DFT results

Compound, Space group, Functional, Calculated VBM–CBM gap [eV]
Cd3Se2Te, "Imm2, orthorhombic", LDA, 0.20